ordered PbHf0.5Ti0.5O3 in Amm2, no. 38, neutral Pb monovacancy (V_Pb), 30 atoms per supercell, pure elements as reference | GGA-PBEsol | defect formation energy 4.5 eV